* perovskite NaTaO3, (111) film at -2% biaxial strain, space group P21/c, pseudocubic axes a ≤ b ≤ c: PBEsol on r²SCAN+rVV10 geometries (remark: not checked against measurements) mean Born effective charge of Na along a 1.07 e, mean Born effective charge of Na along b 1.05 e, mean Born effective charge of Na along c 1.05 e, mean Born effective charge of Ta along a 8.25 e, mean Born effective charge of Ta along b 8.23 e, mean Born effective charge of Ta along c 8.23 e